Simulation summary

formula & space group & case & functional & remark & result & measured \\
\hline
GeTa₂ & I4/mcm & - & HISS & - & theoretical band gap 0.0 eV & GeTa2 (phase not stated): band gap 0 eV (a metal, no gap) \\
MoNiSi & Pnma & (100) surface plane, 8.9-Å-thick slab & r2SCAN+rVV10 & - & work function Φ 4.9 eV & - \\
WTe2 & P-6m2 & - & vdW-DF-cx & doubtful & m_h* (harmonic average over directions) 1.474 m_e & - \\
Co₄Ge₆Mn & I4̄2m & (001) surface plane, 4.3-Å-thick slab & r²SCAN & - & net spin moment 0.6 μB/atom & - \\
Ag₃Al₅ & P1 & - & GGA-PBEsol & - & average DOS within approximately ±0.4 eV of the Fermi level 0.286 states/eV per atom & - \\
Nb₂Pd & Fmmm & tungsten-on-niobium substitution, 1 in every 18 substituted & LDA & doubtful: it includes the strain energy of another functional's geometry & substitution energy 0.3 eV & - \\
Cd7ZnS8 & Imm2 & - & GW (G0W0@r2SCAN) & - & theoretical largest eigenvalue gap in the neighborhood of the Fermi level 1.122 eV; theoretical HOMO-LUMO gap 1.122 eV & - \\
Au₄BaLa & P6/mmm & (112̄0) surface plane, 9.5-Å-thick slab & GGA-PBEsol & - & average DOS within approximately ±0.2 eV of the Fermi level 0.547 states/eV per atom & - \\
AgAuPd₂Sn₄ & P3̄m1 & (112̄0) surface plane, 10.4-Å-thick slab & SevenNet-l3i5 (machine-learned potential) & - & surface formation energy 0.6 J/m² & - \\
CoInNiSb & Pmma & neutral cobalt-on-indium antisite, relative to the pure elements, supercell of 32 atoms & r²SCAN & doubtful: it includes the strain energy of another functional's geometry & formation enthalpy 1.2 eV & - \\
PbPd₉Sn₂ & P3̄m1 & - & MACE-MPA-0 (machine-learned potential) & - & bulk modulus K 145 GPa & - \\
S₅Se₅Sn₄Ti & Cm & nanosheet, 2-layer & rVV10 & - & energy of cleavage 0.4 J/m² & - \\